Simulation summary

antipolar orthorhombic (Pbca) ZrO2 doped with 6.25 cat.% La, charge-compensated by oxygen vacancies on 1.56% of the O sites, Zr30La2O63 SQS supercell, one configuration, matched to the polar phase's (001) plane at -3% biaxial strain, own lowest-energy orientation; r²SCAN+rVV10; La effective coordination number: 6.4; mean bond length of lanthanum atoms: 2.383 angstrom; Zr effective coordination number: 6.7; mean bond length of zirconium atoms: 2.141 angstrom; O effective coordination number: 3.3; mean bond length of oxygen atoms: 2.145 angstrom
orthorhombic antipolar Hf0.5Zr0.5O2 (space group No. 61, Pbca) containing lanthanum on 6.25% and tantalum on 6.25% of its cation sites, Hf14Zr14La2Ta2O64 SQS supercell, one configuration, matched to the polar phase's (001) plane at 0% biaxial strain, own lowest-energy orientation; r²SCAN+rVV10; La effective coordination number: 6.9; mean bond length of lanthanum atoms: 2.373 angstrom; Hf effective coordination number: 6.8; mean bond length of hafnium atoms: 2.137 angstrom; Zr effective coordination number: 6.8; mean bond length of zirconium atoms: 2.150 angstrom
antipolar Pbca HfO2 co-doped with 6.25% La on the cation sublattice and 3.12% H on the anion sublattice, σ = 0, single SQS configuration, Hf30La2O62H2; r²SCAN+rVV10; La effective coordination number: 6.9; mean bond length of lanthanum atoms: 2.361 angstrom; Hf effective coordination number: 6.8; mean bond length of hafnium atoms: 2.133 angstrom; O effective coordination number: 3.4; mean bond length of oxygen atoms: 2.138 angstrom